Computed values

NiCaSi$_2$ (R-3m, rhombohedral)
functional: RPA@r2SCAN
energy difference ΔE with respect to the Cmcm phase: 33.02 meV/atom

SnIr (R-3m, rhombohedral)
functional: SCAN
remark: doubtful: it includes the strain energy of another functional's geometry
energy difference ΔE with respect to the Cmcm phase: 428.4 meV/atom

FeHf$_2$Si (Amm2, orthorhombic)
functional: r2SCAN
remark: doubtful: the cells may be in different spin or electronic states, so their differences needn't come from the stated change
energy difference ΔE with respect to the Cmcm phase: 66.07 meV/atom

CuAl (R-3m)
functional: EAM (force field)
energy difference ΔE with respect to the Cmcm phase: 6.70 meV/atom

LaRuC2 (P41)
functional: MS1
remark: doubtful: it includes the strain energy of another functional's geometry
energy difference ΔE with respect to the Cmcm phase: 46.08 meV/atom

VC (P6$_3$/mmc, hexagonal), hexagonal wurtzite as starting point
functional: HSE06
remark: doubtful: it includes the strain energy of another functional's geometry
energy difference ΔE with respect to the Cmcm phase: -404.8 meV/atom

LaGe (P6$_3$/mmc, hexagonal), relaxed from the NiAs structure type
functional: PET-MAD-S 1.6 (machine-learned potential)
energy difference ΔE with respect to the Cmcm phase: 313.6 meV/atom

YGe (P6$_3$/mmc, hexagonal), relaxed from the NiAs structure type
functional: HSE06
remark: doubtful: it includes the strain energy of another functional's geometry
energy difference ΔE with respect to the Cmcm phase: 372.7 meV/atom

ZnCa (Pm-3m, cubic)
functional: r2SCAN
remark: doubtful
energy difference ΔE with respect to the Cmcm phase: 26.53 meV/atom

LaBi2 (Cmce)
functional: r2SCAN
remark: doubtful: it includes the strain energy of another functional's geometry
energy difference ΔE with respect to the Cmcm phase: -7.59 meV/atom

HgNa (R-3m, rhombohedral)
functional: rSCAN
remark: doubtful: it includes the strain energy of another functional's geometry
energy difference ΔE with respect to the Cmcm phase: 95.46 meV/atom

LuCo (R-3m)
functional: PET-OMat-S (machine-learned potential)
energy difference ΔE with respect to the Cmcm phase: 411.6 meV/atom